Computed values

Q: What does r²SCAN+U and HSE06 give for InWO4 (P21/c)?
A: The ε(0) is 38.2.

Task: estimate the r²SCAN result for Mg₂(AsO₄)F (Cc).
Answer: ε(0) 6.9

Q: What does r²SCAN give for NdHo₃S₆ (P2₁/m)?
A: The ε(0) is 15.6.

Q: What does r²SCAN and r²SCAN+rVV10 give for K₃InP₂ (Ibam)?
A: The ε(0) is 11.6.